{"compound": "K2Pb2Si2O7", "space_group": "P-3", "system": "(10-10) slab, 14.9 Å thick", "method": "r2SCAN", "remark": "doubtful: it includes the strain energy of another functional's geometry", "surface energy per unit area [J m-2]": 0.57}
{"compound": "BaZnPF", "space_group": "P4/nmm", "system": "(100) slab, 4.2 Å thick", "method": "RPBE", "remark": "doubtful: it includes the strain energy of another functional's geometry", "surface energy per unit area [J m-2]": 0.46}
{"compound": "GaNbO4", "space_group": "Cmmm", "system": "(010) surface, 10.0 Å film", "method": "PET-OMat-S+D3(BJ) (machine-learned potential)", "surface energy per unit area [J m-2]": 0.58}
{"compound": "CoNiSi2", "space_group": "Pmc2_1", "system": "(010) slab, 11.5 Å thick", "method": "r2SCAN", "surface energy per unit area [J m-2]": 3.26}
{"compound": "MnSb (manganese antimonide)", "space_group": "P6_3/mmc", "system": "(10-10) slab, 13.8 Å thick", "method": "MACE-MPA-0 (machine-learned potential)", "surface energy per unit area [J m-2]": 0.69}
{"compound": "TiWGe2Si2", "space_group": "F222", "system": "(110) slab, 8.2 Å thick", "method": "PBEsol", "surface energy per unit area [J m-2]": 2.12}
{"compound": "InGaSb2", "space_group": "Pmn2_1", "system": "(100) slab, 6.7 Å thick", "method": "PET-OMat-S (machine-learned potential)", "surface energy per unit area [J m-2]": 0.40}
{"compound": "Zn3SSe2", "space_group": "P3m1", "system": "(11-20) slab, 6.0 Å thick", "method": "LDA", "remark": "doubtful: it includes the strain energy of another functional's geometry", "surface energy per unit area [J m-2]": 0.63}
{"compound": "GaAlN2", "space_group": "P3m1", "system": "(11-20) slab, 4.8 Å thick", "method": "PET-MAD-S 1.6 (machine-learned potential)", "surface energy per unit area [J m-2]": 2.25}
{"compound": "CoNiGe2", "space_group": "Pmc2_1", "system": "(010) slab, 5.9 Å thick", "method": "PBE", "surface energy per unit area [J m-2]": 1.81}
{"compound": "Pb4SiGe", "space_group": "P4/mmm", "system": "(101) slab, 4.1 Å thick", "method": "PW91", "remark": "doubtful: it includes the strain energy of another functional's geometry", "surface energy per unit area [J m-2]": 0.41}
{"compound": "Ag3Sb", "space_group": "Pmmn", "system": "(100) surface, 9.8 Å film", "method": "PBEsol+D3", "remark": "doubtful: it includes the strain energy of another functional's geometry", "surface energy per unit area [J m-2]": 1.11}